Relaxed structures from a DFT study of the etch step (*Si)(*SiH)2SiF + HF(g) + NH3(g) → (*SiH)2SiF2 + *SiH + NH3(g) (HF breaking the Si-Si back bond, with NH3 as the proton's relay) on Si(110), with one H on each top Si atom

They can include metastable forms, forms that only their symmetry keeps from distorting, and reference structures, such as a clean host or a free molecule. Many lattices were held, and may come from another functional. Learned potentials proposed many of the starting structures, and made any amorphous part.

A slab (2 F, 27 H, 1 N and 60 Si atoms), relaxed in r2SCAN+rVV10 with the first 24 atoms held:
90
Lattice="11.531 0 0 0 10.8715 0 0 0 27.5" pbc="T T F"
H 0 0.874 6
H 3.844 0.874 6
H 7.687 0.874 6
H 1.922 3.203 6
H 5.766 3.203 6
H 9.609 3.203 6
H 0 6.309 6
H 3.844 6.309 6
H 7.687 6.309 6
H 1.922 8.639 6
H 5.766 8.639 6
H 9.609 8.639 6
Si 0 0 7.214
Si 3.844 0 7.214
Si 7.687 0 7.214
Si 1.922 4.077 7.214
Si 5.766 4.077 7.214
Si 9.609 4.077 7.214
Si 0 5.436 7.214
Si 3.844 5.436 7.214
Si 7.687 5.436 7.214
Si 1.922 9.513 7.214
Si 5.766 9.513 7.214
Si 9.609 9.513 7.214
Si 3.843 1.358 9.128
Si 7.687 1.357 9.128
Si 11.529 1.357 9.127
Si 1.92 2.715 9.125
Si 5.765 2.714 9.12
Si 9.608 2.716 9.126
Si -0.001 6.796 9.126
Si 3.843 6.799 9.123
Si 7.688 6.798 9.124
Si 1.921 8.155 9.127
Si 5.766 8.155 9.127
Si 9.609 8.155 9.127
Si 3.844 0 11.048
Si 7.683 0.002 11.049
Si 1.919 4.077 11.04
Si 5.764 4.084 11.026
Si 9.606 4.076 11.042
Si 3.841 5.435 11.035
Si 7.686 5.436 11.038
Si 11.528 5.434 11.041
Si 1.921 9.513 11.046
Si 5.764 9.511 11.048
Si 9.603 9.511 11.046
Si 11.527 10.868 11.044
Si 3.85 1.367 12.964
Si 7.679 1.365 12.967
Si 11.525 1.359 12.959
Si 1.919 2.711 12.953
Si 5.765 2.741 12.95
Si 9.604 2.719 12.962
Si 3.846 6.786 12.956
Si 7.681 6.781 12.965
Si 11.527 6.795 12.958
Si 1.922 8.146 12.959
Si 5.765 8.149 12.968
Si 9.601 8.147 12.961
Si 1.916 4.088 14.851
Si 5.768 4.106 14.871
Si 9.606 4.084 14.872
Si 3.834 5.437 14.885
Si 7.695 5.44 14.903
Si 11.525 5.426 14.864
Si 1.919 9.519 14.863
Si 5.762 9.516 14.879
Si 9.601 9.519 14.866
Si 3.841 10.861 14.868
Si 7.681 10.864 14.874
Si 11.526 10.857 14.862
H 3.824 0.855 16.088
H 7.692 0.858 16.091
H 11.529 0.854 16.08
F 5.757 3.019 16.082
H 1.901 3.211 16.067
H 9.624 3.208 16.083
H 0.006 6.294 16.081
H 3.778 6.337 16.072
H 7.732 6.345 16.084
H 5.758 8.643 16.092
H 1.919 8.654 16.081
H 9.606 8.652 16.083
F 5.764 5.408 17.664
H 3.183 3.74 17.931
H 4.493 2.772 18.033
H 5.101 4.745 17.985
N 4.086 3.633 18.384
H 3.922 3.527 19.379

A slab (2 F, 27 H, 1 N and 60 Si atoms), relaxed in r2SCAN+rVV10 with the first 24 atoms held:
90
Lattice="11.531 0 0 0 10.8715 0 0 0 27.5" pbc="T T F"
H 0 0.874 6
H 3.844 0.874 6
H 7.687 0.874 6
H 1.922 3.203 6
H 5.766 3.203 6
H 9.609 3.203 6
H 0 6.309 6
H 3.844 6.309 6
H 7.687 6.309 6
H 1.922 8.639 6
H 5.766 8.639 6
H 9.609 8.639 6
Si 0 0 7.214
Si 3.844 0 7.214
Si 7.687 0 7.214
Si 1.922 4.077 7.214
Si 5.766 4.077 7.214
Si 9.609 4.077 7.214
Si 0 5.436 7.214
Si 3.844 5.436 7.214
Si 7.687 5.436 7.214
Si 1.922 9.513 7.214
Si 5.766 9.513 7.214
Si 9.609 9.513 7.214
Si 3.848 1.357 9.13
Si 7.683 1.356 9.129
Si 11.53 1.357 9.126
Si 1.923 2.711 9.123
Si 5.766 2.718 9.125
Si 9.607 2.713 9.124
Si 0 6.8 9.125
Si 3.844 6.8 9.121
Si 7.688 6.799 9.123
Si 1.925 8.158 9.127
Si 5.766 8.156 9.127
Si 9.607 8.157 9.127
Si 1.924 4.077 11.034
Si 5.768 4.07 11.045
Si 9.605 4.074 11.039
Si 3.852 5.427 11.024
Si 7.682 5.431 11.03
Si 11.528 5.427 11.033
Si 1.932 9.52 11.044
Si 5.767 9.513 11.05
Si 9.595 9.517 11.045
Si 11.528 10.86 11.038
Si 3.855 0.015 11.066
Si 7.677 0.016 11.062
Si 11.525 1.353 12.947
Si 1.926 2.692 12.936
Si 3.849 6.775 12.942
Si 11.524 6.794 12.942
Si 1.924 8.133 12.942
Si 9.596 8.137 12.949
Si 3.9 1.411 12.972
Si 7.643 1.401 12.971
Si 9.602 2.706 12.951
Si 7.678 6.765 12.96
Si 5.767 8.141 12.964
Si 5.777 2.855 13.052
Si 1.902 4.102 14.803
Si 11.514 5.43 14.849
Si 1.92 9.506 14.839
Si 9.6 9.512 14.847
Si 3.84 10.846 14.836
Si 11.528 10.845 14.844
Si 9.613 4.071 14.855
Si 3.828 5.433 14.87
Si 7.718 5.44 14.906
Si 5.773 9.517 14.871
Si 7.691 10.87 14.858
Si 5.78 4.14 15.179
F 5.734 2.608 15.854
H 1.853 3.226 16.039
H 3.638 6.357 16.036
H 0.009 0.833 16.071
H 3.78 0.774 16.108
H 7.727 0.819 16.106
H 9.645 3.205 16.076
H 0.01 6.286 16.076
H 7.884 6.381 16.058
H 1.928 8.657 16.072
H 5.76 8.652 16.092
H 9.606 8.657 16.075
F 5.724 4.654 16.948
H 3.123 3.241 17.261
H 4.343 2.155 17.476
H 4.719 3.791 17.58
N 3.97 3.045 17.815
H 3.743 3.001 18.803

A slab (2 F, 27 H, 1 N and 60 Si atoms), relaxed in r2SCAN+rVV10 with the first 24 atoms held:
90
Lattice="11.531 0 0 0 10.8715 0 0 0 27.5" pbc="T T F"
H 0 0.874 6
H 3.844 0.874 6
H 7.687 0.874 6
H 1.922 3.203 6
H 5.766 3.203 6
H 9.609 3.203 6
H 0 6.309 6
H 3.844 6.309 6
H 7.687 6.309 6
H 1.922 8.639 6
H 5.766 8.639 6
H 9.609 8.639 6
Si 0 0 7.214
Si 3.844 0 7.214
Si 7.687 0 7.214
Si 1.922 4.077 7.214
Si 5.766 4.077 7.214
Si 9.609 4.077 7.214
Si 0 5.436 7.214
Si 3.844 5.436 7.214
Si 7.687 5.436 7.214
Si 1.922 9.513 7.214
Si 5.766 9.513 7.214
Si 9.609 9.513 7.214
Si 3.849 1.357 9.13
Si 7.683 1.356 9.129
Si 11.53 1.357 9.125
Si 1.923 2.711 9.123
Si 5.766 2.718 9.125
Si 9.607 2.713 9.124
Si 0.001 6.8 9.125
Si 3.844 6.8 9.121
Si 7.688 6.799 9.123
Si 1.925 8.159 9.127
Si 5.766 8.156 9.127
Si 9.607 8.157 9.127
Si 1.924 4.077 11.035
Si 5.768 4.07 11.046
Si 9.605 4.074 11.039
Si 3.852 5.427 11.024
Si 7.682 5.431 11.029
Si 11.529 5.427 11.033
Si 1.933 9.521 11.045
Si 5.767 9.513 11.05
Si 9.595 9.517 11.045
Si 11.528 10.86 11.038
Si 3.856 0.016 11.066
Si 7.678 0.016 11.063
Si 11.526 1.354 12.947
Si 1.927 2.692 12.937
Si 3.848 6.775 12.943
Si 11.524 6.794 12.942
Si 1.924 8.133 12.943
Si 9.596 8.138 12.949
Si 3.901 1.413 12.972
Si 7.643 1.402 12.971
Si 9.602 2.706 12.951
Si 7.679 6.765 12.96
Si 5.768 8.14 12.964
Si 5.778 2.858 13.055
Si 1.901 4.101 14.804
Si 11.514 5.43 14.849
Si 1.92 9.507 14.839
Si 9.602 9.512 14.847
Si 3.842 10.846 14.834
Si 11.529 10.847 14.843
Si 9.613 4.071 14.855
Si 3.827 5.433 14.872
Si 7.719 5.442 14.907
Si 5.774 9.516 14.87
Si 7.692 10.869 14.858
Si 5.781 4.145 15.185
F 5.746 2.612 15.858
H 1.851 3.224 16.039
H 3.633 6.359 16.037
H 0.008 0.835 16.071
H 3.784 0.773 16.106
H 7.727 0.817 16.107
H 9.645 3.205 16.076
H 0.01 6.287 16.076
H 7.889 6.385 16.057
H 1.93 8.66 16.073
H 5.76 8.652 16.091
H 9.609 8.658 16.075
F 5.719 4.658 16.95
H 3.117 3.236 17.284
H 4.35 2.153 17.437
H 4.715 3.784 17.588
N 3.975 3.029 17.814
H 3.772 2.949 18.805

A slab (2 F, 27 H, 1 N and 60 Si atoms), relaxed in r2SCAN+rVV10 with the first 24 atoms held:
90
Lattice="11.531 0 0 0 10.8715 0 0 0 27.5" pbc="T T F"
H 0 0.874 6
H 3.844 0.874 6
H 7.687 0.874 6
H 1.922 3.203 6
H 5.766 3.203 6
H 9.609 3.203 6
H 0 6.309 6
H 3.844 6.309 6
H 7.687 6.309 6
H 1.922 8.639 6
H 5.766 8.639 6
H 9.609 8.639 6
Si 0 0 7.214
Si 3.844 0 7.214
Si 7.687 0 7.214
Si 1.922 4.077 7.214
Si 5.766 4.077 7.214
Si 9.609 4.077 7.214
Si 0 5.436 7.214
Si 3.844 5.436 7.214
Si 7.687 5.436 7.214
Si 1.922 9.513 7.214
Si 5.766 9.513 7.214
Si 9.609 9.513 7.214
Si 0 1.371 9.118
Si 3.852 1.362 9.119
Si 7.68 1.362 9.119
Si 1.93 2.717 9.123
Si 9.601 2.717 9.123
Si 0 6.798 9.121
Si 3.849 6.789 9.134
Si 7.683 6.79 9.134
Si 5.766 8.149 9.12
Si 1.925 8.151 9.124
Si 9.607 8.152 9.124
Si 5.766 2.732 9.155
Si 0.001 0.018 11.034
Si 3.846 0.011 11.037
Si 7.687 0.011 11.038
Si 1.934 4.083 11.036
Si 9.597 4.083 11.036
Si 0 5.414 11.018
Si 3.872 5.419 11.049
Si 7.661 5.42 11.049
Si 1.918 9.526 11.029
Si 5.767 9.528 11.019
Si 9.615 9.526 11.03
Si 5.767 4.027 11.137
Si 0.001 1.402 12.94
Si 3.917 1.415 12.92
Si 7.616 1.414 12.921
Si 1.959 2.715 12.943
Si 9.574 2.715 12.943
Si 0.001 6.743 12.941
Si 3.854 6.813 12.942
Si 7.68 6.813 12.943
Si 1.902 8.125 12.914
Si 9.632 8.125 12.914
Si 5.767 8.183 12.94
Si 5.767 2.87 13.21
Si 0.002 0.008 14.815
Si 1.879 9.49 14.804
Si 9.656 9.489 14.805
Si 5.766 9.573 14.839
Si 3.776 10.834 14.753
Si 7.758 10.832 14.755
Si 1.971 4.068 14.861
Si 9.562 4.068 14.862
Si 0.001 5.372 14.861
Si 3.679 5.691 14.998
Si 7.853 5.69 14.998
H 5.768 2.431 15.523
H 3.071 6.721 15.905
H 8.46 6.719 15.906
H 3.633 0.771 16.012
H 7.902 0.769 16.013
H 0.002 0.832 16.065
H 1.99 3.203 16.084
H 9.544 3.202 16.085
Si 5.766 5.519 16.085
H 0.001 6.253 16.069
H 1.876 8.695 16.067
H 9.66 8.694 16.067
H 5.765 8.752 16.079
H 5.77 0.958 16.37
N 5.769 1.974 16.489
H 4.936 2.284 16.984
H 6.602 2.286 16.983
F 5.768 6.756 17.116
F 5.763 4.317 17.183

A slab (2 F, 27 H, 1 N and 60 Si atoms), relaxed in r2SCAN+rVV10 with the first 24 atoms held:
90
Lattice="11.531 0 0 0 10.8715 0 0 0 27.5" pbc="T T F"
H 0 0.874 6
H 3.844 0.874 6
H 7.687 0.874 6
H 1.922 3.203 6
H 5.766 3.203 6
H 9.609 3.203 6
H 0 6.309 6
H 3.844 6.309 6
H 7.687 6.309 6
H 1.922 8.639 6
H 5.766 8.639 6
H 9.609 8.639 6
Si 0 0 7.214
Si 3.844 0 7.214
Si 7.687 0 7.214
Si 1.922 4.077 7.214
Si 5.766 4.077 7.214
Si 9.609 4.077 7.214
Si 0 5.436 7.214
Si 3.844 5.436 7.214
Si 7.687 5.436 7.214
Si 1.922 9.513 7.214
Si 5.766 9.513 7.214
Si 9.609 9.513 7.214
Si 0 1.361 9.127
Si 3.84 1.359 9.123
Si 7.691 1.359 9.123
Si 1.922 2.721 9.128
Si 5.765 2.71 9.109
Si 9.609 2.721 9.128
Si 0 6.793 9.127
Si 3.843 6.796 9.132
Si 7.688 6.796 9.131
Si 1.919 8.153 9.127
Si 5.765 8.151 9.124
Si 9.612 8.153 9.127
Si 0 0.006 11.048
Si 1.926 4.083 11.046
Si 5.765 4.08 11.007
Si 9.605 4.083 11.046
Si 0 5.436 11.048
Si 1.916 9.509 11.046
Si 5.765 9.509 11.04
Si 9.614 9.509 11.046
Si 3.842 10.861 11.031
Si 7.689 10.861 11.031
Si 3.848 5.439 11.056
Si 7.683 5.439 11.055
Si 5.765 2.666 12.867
Si 3.837 1.334 12.952
Si 7.693 1.334 12.952
Si 0 1.381 12.959
Si 1.938 2.719 12.959
Si 9.593 2.719 12.958
Si 0 6.788 12.972
Si 3.865 6.804 12.976
Si 7.666 6.805 12.975
Si 1.924 8.147 12.966
Si 9.607 8.148 12.966
Si 5.765 8.195 12.988
H 5.765 3.586 14.046
Si 0 0.008 14.854
Si 1.944 4.069 14.877
Si 9.587 4.069 14.877
Si 0 5.394 14.866
Si 1.914 9.534 14.864
Si 5.766 9.538 14.934
Si 9.617 9.534 14.864
Si 3.838 10.87 14.885
Si 7.692 10.87 14.885
Si 3.719 5.609 15.003
Si 7.813 5.61 15.002
H 3.771 0.931 16.046
H 7.759 0.932 16.045
Si 5.766 4.959 15.998
H 3.25 6.638 15.984
H 8.282 6.639 15.983
H 0.001 0.871 16.075
H 1.932 3.199 16.091
H 9.597 3.199 16.091
H 0 6.257 16.087
H 5.766 8.577 16.073
H 1.88 8.688 16.094
H 9.651 8.689 16.094
F 5.769 3.419 16.456
F 5.766 5.742 17.401
N 5.767 10.85 17.972
H 6.582 0.549 18.171
H 4.959 0.561 18.165
H 5.759 10.1 18.657

A slab (2 F, 27 H, 1 N and 60 Si atoms), relaxed in r2SCAN+rVV10 with the first 24 atoms held:
90
Lattice="11.531 0 0 0 10.8715 0 0 0 27.5" pbc="T T F"
H 0 0.874 6
H 3.844 0.874 6
H 7.687 0.874 6
H 1.922 3.203 6
H 5.766 3.203 6
H 9.609 3.203 6
H 0 6.309 6
H 3.844 6.309 6
H 7.687 6.309 6
H 1.922 8.639 6
H 5.766 8.639 6
H 9.609 8.639 6
Si 0 0 7.214
Si 3.844 0 7.214
Si 7.687 0 7.214
Si 1.922 4.077 7.214
Si 5.766 4.077 7.214
Si 9.609 4.077 7.214
Si 0 5.436 7.214
Si 3.844 5.436 7.214
Si 7.687 5.436 7.214
Si 1.922 9.513 7.214
Si 5.766 9.513 7.214
Si 9.609 9.513 7.214
Si 3.842 1.361 9.122
Si 7.687 1.361 9.127
Si 11.53 1.358 9.126
Si 1.92 2.717 9.125
Si 5.764 2.718 9.125
Si 9.61 2.718 9.127
Si 0 6.795 9.126
Si 3.842 6.797 9.125
Si 7.689 6.796 9.124
Si 1.92 8.154 9.129
Si 5.766 8.152 9.124
Si 9.61 8.153 9.126
Si -0.001 0 11.044
Si 7.688 -0.001 11.042
Si 1.92 4.077 11.042
Si 5.764 4.085 11.041
Si 9.613 4.078 11.045
Si 0.002 5.44 11.046
Si 3.838 5.439 11.044
Si 7.69 5.434 11.04
Si 1.92 9.513 11.048
Si 5.766 9.512 11.04
Si 9.609 9.511 11.044
Si 3.842 10.868 11.031
Si 3.843 1.349 12.947
Si 5.763 2.708 12.949
Si 11.53 1.349 12.968
Si 7.69 1.357 12.962
Si 1.921 2.708 12.952
Si 9.612 2.715 12.959
Si 0.006 6.805 12.963
Si 3.834 6.811 12.954
Si 7.685 6.794 12.954
Si 1.918 8.183 12.988
Si 5.767 8.152 12.958
Si 9.609 8.154 12.965
Si 5.754 4.104 14.837
Si 11.529 0.005 14.895
Si 1.915 4.08 14.857
Si 9.611 4.081 14.869
Si 3.828 5.437 14.859
Si 7.691 5.427 14.87
Si 11.528 5.428 14.865
Si 1.925 9.545 14.916
Si 5.769 9.52 14.861
Si 9.615 9.524 14.872
Si 3.856 10.867 14.86
Si 7.69 10.86 14.869
H 3.927 0.913 16.025
H 7.682 0.865 16.079
H 11.487 0.9 16.085
H 1.916 3.207 16.072
H 9.613 3.216 16.087
H 0.006 6.291 16.086
H 3.839 6.293 16.086
H 7.678 6.298 16.084
H 1.934 8.644 16.104
H 5.766 8.648 16.075
H 9.604 8.647 16.082
F 5.72 3.167 16.179
H 4.211 2.52 17.654
F 2.077 0.265 17.792
H 2.637 1.048 18.007
N 3.519 2.306 18.368
H 2.938 3.13 18.479
H 4.019 2.169 19.241

A slab (2 F, 27 H, 1 N and 60 Si atoms), relaxed in r2SCAN+rVV10 with the first 24 atoms held:
90
Lattice="11.531 0 0 0 10.8715 0 0 0 27.5" pbc="T T F"
H 0 0.874 6
H 3.844 0.874 6
H 7.687 0.874 6
H 1.922 3.203 6
H 5.766 3.203 6
H 9.609 3.203 6
H 0 6.309 6
H 3.844 6.309 6
H 7.687 6.309 6
H 1.922 8.639 6
H 5.766 8.639 6
H 9.609 8.639 6
Si 0 0 7.214
Si 3.844 0 7.214
Si 7.687 0 7.214
Si 1.922 4.077 7.214
Si 5.766 4.077 7.214
Si 9.609 4.077 7.214
Si 0 5.436 7.214
Si 3.844 5.436 7.214
Si 7.687 5.436 7.214
Si 1.922 9.513 7.214
Si 5.766 9.513 7.214
Si 9.609 9.513 7.214
Si 0 1.358 9.126
Si 3.843 1.36 9.122
Si 7.688 1.361 9.127
Si 1.921 2.717 9.125
Si 5.764 2.718 9.125
Si 9.611 2.719 9.127
Si 0.001 6.795 9.126
Si 3.842 6.797 9.125
Si 7.689 6.796 9.124
Si 1.921 8.155 9.129
Si 5.766 8.152 9.124
Si 9.61 8.153 9.126
Si 1.921 4.077 11.041
Si 5.764 4.087 11.04
Si 9.614 4.079 11.044
Si 0.004 5.441 11.048
Si 3.839 5.44 11.044
Si 7.691 5.434 11.04
Si 1.921 9.512 11.049
Si 5.768 9.512 11.04
Si 9.61 9.51 11.044
Si 0 10.87 11.043
Si 3.844 10.867 11.032
Si 7.69 10.87 11.042
Si 3.845 1.35 12.946
Si 1.923 2.707 12.949
Si 5.765 2.709 12.948
Si 0 1.349 12.965
Si 7.693 1.358 12.96
Si 9.614 2.715 12.957
Si 0.009 6.804 12.967
Si 3.836 6.813 12.954
Si 7.687 6.793 12.956
Si 1.919 8.184 12.991
Si 5.769 8.153 12.96
Si 9.612 8.153 12.965
Si 5.757 4.104 14.837
Si 3.856 -0.001 14.862
Si 11.527 0.009 14.894
Si 1.92 4.076 14.855
Si 9.615 4.079 14.869
Si 0.003 5.424 14.868
Si 3.831 5.437 14.858
Si 7.695 5.425 14.87
Si 5.77 9.524 14.861
Si 9.615 9.525 14.87
Si 1.924 9.551 14.918
Si 7.692 10.862 14.867
H 3.927 0.912 16.033
H 7.687 0.866 16.078
H 11.477 0.906 16.081
H 1.919 3.202 16.068
H 9.619 3.212 16.086
H 0.02 6.275 16.097
H 3.84 6.294 16.085
H 7.681 6.296 16.086
H 9.605 8.649 16.081
H 1.933 8.656 16.11
H 5.767 8.657 16.08
F 5.722 3.168 16.179
H 4.165 2.607 17.632
F 1.997 0.384 17.777
H 2.58 1.15 17.995
N 3.492 2.382 18.362
H 2.922 3.209 18.509
H 4.015 2.22 19.215

A slab (2 F, 27 H, 1 N and 60 Si atoms), relaxed in r2SCAN+rVV10 with the first 24 atoms held:
90
Lattice="11.531 0 0 0 10.8715 0 0 0 27.5" pbc="T T F"
H 0 0.874 6
H 3.844 0.874 6
H 7.687 0.874 6
H 1.922 3.203 6
H 5.766 3.203 6
H 9.609 3.203 6
H 0 6.309 6
H 3.844 6.309 6
H 7.687 6.309 6
H 1.922 8.639 6
H 5.766 8.639 6
H 9.609 8.639 6
Si 0 0 7.214
Si 3.844 0 7.214
Si 7.687 0 7.214
Si 1.922 4.077 7.214
Si 5.766 4.077 7.214
Si 9.609 4.077 7.214
Si 0 5.436 7.214
Si 3.844 5.436 7.214
Si 7.687 5.436 7.214
Si 1.922 9.513 7.214
Si 5.766 9.513 7.214
Si 9.609 9.513 7.214
Si -0.001 1.358 9.126
Si 3.844 1.358 9.127
Si 7.687 1.358 9.127
Si 1.921 2.715 9.125
Si 5.765 2.714 9.12
Si 9.609 2.716 9.126
Si 0 6.797 9.126
Si 3.843 6.799 9.123
Si 7.688 6.798 9.124
Si 1.921 8.155 9.127
Si 5.766 8.155 9.127
Si 9.609 8.155 9.127
Si 3.845 0 11.048
Si 7.684 0.002 11.049
Si 1.92 4.077 11.04
Si 5.765 4.084 11.027
Si 9.607 4.076 11.042
Si 3.842 5.435 11.036
Si 7.687 5.437 11.039
Si 11.528 5.434 11.041
Si 1.922 9.513 11.046
Si 5.765 9.511 11.048
Si 9.604 9.512 11.046
Si 11.528 10.869 11.044
Si 3.85 1.368 12.963
Si 7.68 1.366 12.967
Si 11.526 1.36 12.959
Si 1.92 2.713 12.954
Si 5.766 2.741 12.952
Si 9.605 2.719 12.961
Si 3.846 6.787 12.956
Si 7.681 6.78 12.966
Si 11.528 6.795 12.958
Si 1.922 8.147 12.959
Si 5.766 8.15 12.968
Si 9.602 8.147 12.961
Si 1.915 4.088 14.854
Si 5.766 4.107 14.872
Si 9.606 4.084 14.872
Si 3.832 5.439 14.885
Si 7.694 5.439 14.904
Si 11.524 5.426 14.865
Si 1.921 9.52 14.863
Si 5.765 9.518 14.879
Si 9.604 9.519 14.866
Si 3.843 10.861 14.866
Si 7.684 10.864 14.873
Si 11.527 10.858 14.862
H 0 0.856 16.079
H 3.826 0.857 16.085
H 7.694 0.858 16.091
F 5.748 3.024 16.088
H 1.904 3.212 16.07
H 9.625 3.207 16.082
H 0.002 6.298 16.08
H 3.777 6.339 16.073
H 7.732 6.344 16.086
H 5.76 8.645 16.091
H 1.92 8.657 16.082
H 9.609 8.652 16.083
F 5.745 5.411 17.676
H 4.336 2.839 17.865
H 5.077 4.757 18
H 3.093 3.858 18.171
N 4.057 3.65 18.409
H 4.086 3.399 19.39

A slab (2 F, 27 H, 1 N and 60 Si atoms), relaxed in r2SCAN+rVV10 with the first 24 atoms held:
90
Lattice="11.531 0 0 0 10.8715 0 0 0 27.5" pbc="T T F"
H 0 0.874 6
H 3.844 0.874 6
H 7.687 0.874 6
H 1.922 3.203 6
H 5.766 3.203 6
H 9.609 3.203 6
H 0 6.309 6
H 3.844 6.309 6
H 7.687 6.309 6
H 1.922 8.639 6
H 5.766 8.639 6
H 9.609 8.639 6
Si 0 0 7.214
Si 3.844 0 7.214
Si 7.687 0 7.214
Si 1.922 4.077 7.214
Si 5.766 4.077 7.214
Si 9.609 4.077 7.214
Si 0 5.436 7.214
Si 3.844 5.436 7.214
Si 7.687 5.436 7.214
Si 1.922 9.513 7.214
Si 5.766 9.513 7.214
Si 9.609 9.513 7.214
Si 0 1.359 9.126
Si 3.843 1.359 9.127
Si 7.688 1.358 9.127
Si 1.922 2.716 9.123
Si 5.766 2.715 9.124
Si 9.609 2.717 9.127
Si 0 6.796 9.126
Si 3.844 6.799 9.123
Si 7.688 6.798 9.125
Si 1.921 8.154 9.126
Si 5.765 8.155 9.126
Si 9.611 8.154 9.126
Si 0.001 0.001 11.046
Si 3.841 -0.001 11.045
Si 1.921 4.079 11.034
Si 5.765 4.084 11.035
Si 9.611 4.078 11.043
Si 0.001 5.437 11.043
Si 3.842 5.438 11.037
Si 7.689 5.437 11.042
Si 1.92 9.51 11.046
Si 5.764 9.514 11.045
Si 9.612 9.511 11.045
Si 7.689 10.869 11.044
Si 5.765 2.711 12.946
Si 0.006 1.369 12.96
Si 3.833 1.367 12.958
Si 7.693 1.361 12.958
Si 1.921 2.741 12.959
Si 9.612 2.722 12.963
Si 0.001 6.779 12.972
Si 3.843 6.789 12.958
Si 7.685 6.798 12.958
Si 1.919 8.146 12.962
Si 9.616 8.147 12.961
Si 5.761 8.153 12.964
Si 5.761 4.108 14.83
Si 1.916 4.085 14.89
Si 9.616 4.084 14.877
Si 0.001 5.431 14.899
Si 3.833 5.437 14.884
Si 7.696 5.429 14.87
Si 1.921 9.515 14.869
Si 5.767 9.528 14.868
Si 9.614 9.521 14.864
Si 0.004 10.864 14.863
Si 3.839 10.863 14.862
Si 7.693 10.864 14.864
H 1.919 3.132 16.034
H 0.004 0.857 16.083
H 3.834 0.863 16.079
H 7.704 0.862 16.079
H 9.602 3.21 16.088
H 3.883 6.327 16.079
H 7.676 6.298 16.086
H 11.512 6.323 16.093
H 1.923 8.652 16.088
H 5.764 8.664 16.088
H 9.614 8.657 16.083
F 5.752 3.154 16.163
H 4.33 3.191 17.681
F 1.982 5.201 17.794
H 2.62 4.483 18.035
N 3.615 3.331 18.391
H 3.115 2.454 18.487
H 4.091 3.504 19.27

A slab (2 F, 27 H, 1 N and 60 Si atoms), relaxed in r2SCAN+rVV10 with the first 24 atoms held:
90
Lattice="11.531 0 0 0 10.8715 0 0 0 27.5" pbc="T T F"
H 0 0.874 6
H 3.844 0.874 6
H 7.687 0.874 6
H 1.922 3.203 6
H 5.766 3.203 6
H 9.609 3.203 6
H 0 6.309 6
H 3.844 6.309 6
H 7.687 6.309 6
H 1.922 8.639 6
H 5.766 8.639 6
H 9.609 8.639 6
Si 0 0 7.214
Si 3.844 0 7.214
Si 7.687 0 7.214
Si 1.922 4.077 7.214
Si 5.766 4.077 7.214
Si 9.609 4.077 7.214
Si 0 5.436 7.214
Si 3.844 5.436 7.214
Si 7.687 5.436 7.214
Si 1.922 9.513 7.214
Si 5.766 9.513 7.214
Si 9.609 9.513 7.214
Si 0.005 1.363 9.123
Si 3.844 1.362 9.128
Si 7.683 1.363 9.12
Si 1.925 2.719 9.128
Si 5.765 2.723 9.142
Si 9.608 2.71 9.12
Si 0.001 6.794 9.124
Si 3.846 6.79 9.132
Si 7.685 6.797 9.12
Si 1.925 8.151 9.123
Si 5.762 8.155 9.125
Si 9.609 8.154 9.125
Si 0.006 0.01 11.043
Si 7.683 0.01 11.038
Si 9.604 4.066 11.033
Si 3.853 5.422 11.048
Si 7.687 5.432 11.027
Si 11.527 5.412 11.023
Si 1.924 9.515 11.035
Si 5.756 9.532 11.033
Si 9.611 9.533 11.03
Si 3.837 0.017 11.056
Si 1.928 4.068 11.053
Si 5.773 4.066 11.084
Si 7.681 1.383 12.949
Si 7.69 6.807 12.921
Si 11.511 6.774 12.923
Si 1.909 8.101 12.909
Si 5.767 8.15 12.926
Si 9.61 8.151 12.92
Si 0.005 1.372 12.966
Si 3.85 1.369 12.989
Si 1.928 2.734 12.996
Si 9.612 2.729 12.968
Si 3.857 6.779 12.962
Si 5.768 2.75 13.057
Si 9.559 4.136 14.847
Si 11.498 5.444 14.849
Si 7.617 5.454 14.813
Si 1.877 9.433 14.813
Si 5.755 9.499 14.85
Si 9.617 9.489 14.843
Si 0.001 10.838 14.848
Si 3.781 10.77 14.828
Si 7.698 10.825 14.808
Si 1.908 4.14 14.888
Si 3.852 5.467 14.914
Si 5.714 4.015 15.097
F 4.567 2.777 15.763
H 11.486 6.345 16.044
H 7.72 6.367 16
H 1.879 8.585 16.045
H 3.646 0.615 16.13
H 0.03 0.798 16.092
H 7.764 0.814 16.05
H 1.853 3.275 16.107
H 9.565 3.265 16.066
H 3.772 6.412 16.076
H 5.785 8.644 16.08
H 9.596 8.629 16.067
F 6.528 3.65 16.54
H 5.11 1.987 16.884
H 6.438 0.984 17.124
N 5.661 1.44 17.628
H 5.08 0.747 18.09
H 6.051 2.115 18.281
